Calculated properties

ordered BiSbSe₀.₅Te₂.₅ (No. 10) / PBE+D3(BJ) / E_f: -0.20 eV per atom
ordered Hf₀.₅Ti₀.₅Se₂ (No. 7) / r²SCAN (remark: doubtful: it includes the strain energy of another functional's geometry) / E_f: -1.23 eV per atom
ordered In₀.₅Ga₀.₂₅Al₀.₂₅Sb₀.₂₅As₀.₇₅ (No. 8) / GGA-PBE / E_f: -0.26 eV per atom
ZnCaF₄ (No. 88) / GGA-PBEsol / E_f: -3.10 eV per atom
ordered Zn₃Al₁.₅Ga₀.₅O₆ (No. 6) / GGA-PBE / E_f: -1.94 eV per atom
Y₂GeSiO₇ (No. 8) / MACE-MPA-0+D3(BJ) (machine-learned potential) / E_f: -3.14 eV per atom
W₃SiC₄ (No. 215) / GGA-PBE / E_f: 0.44 eV per atom
Ge2Sb2SeTe4 (Cm) / GGA-PBE / E_f: -0.09 eV per atom
Li₃TlK₂I₃Br₃ (No. 8) / GGA-PBE (remark: doubtful: it includes the strain energy of another functional's geometry) / E_f: -1.38 eV per atom
HfSnSiGeO8 (I-4) / GGA-PBE (remark: doubtful: it includes the strain energy of another functional's geometry) / E_f: -2.29 eV per atom
luzonite-type In₀.₇₅Ga₀.₂₅As (No. 215) / PET-OMAD-S+D3(BJ) (machine-learned potential) / E_f: -0.15 eV per atom
InGa2AlO6 (R3) / LDA / E_f: -2.39 eV per atom
ordered Sn₀.₅Si₀.₅O₂ (No. 20) / GGA-PBEsol (remark: doubtful: it includes the strain energy of another functional's geometry) / E_f: -2.12 eV per atom
K₃B₂Ta₃O₁₂ (No. 189) / GGA-PBE (remark: doubtful: it includes the strain energy of another functional's geometry) / E_f: -2.62 eV per atom
ordered Al₀.₂₅Ga₀.₇₅N (No. 221) / MACE-MPA-0 (machine-learned potential) / E_f: -0.31 eV per atom
AlInGa6As8 (Pm) / GGA-PBE / E_f: -0.34 eV per atom
GaAlO3 (Cm) / LDA / E_f: -2.83 eV per atom
ordered Hf₀.₅Zr₀.₅SnN₂Cl₂, two-dimensional crystal / GGA-PBE / E_f: -0.98 eV per atom
NiPtSi₂ (No. 26) / GGA-PBEsol / E_f: -0.66 eV per atom
PtSSe (No. 11), two-dimensional crystal, thickness 1 layer / LDA (remark: doubtful: it includes the strain energy of another functional's geometry) / E_f: -0.39 eV per atom
TiGe₂O₆ (No. 5) / LAK (remark: doubtful: it includes the strain energy of another functional's geometry) / E_f: -2.28 eV per atom
GeSb₂Se₂Te₂ (No. 8) / rVV10 / E_f: -0.16 eV per atom
tetragonal Pt₂Si / GGA-PBEsol / E_f: -0.75 eV per atom [observed: formation enthalpy = -213 kJ/mol (298 K)]
Ni₂CrS₄ (No. 227) / SevenNet-l3i5 (machine-learned potential) / E_f: -0.37 eV per atom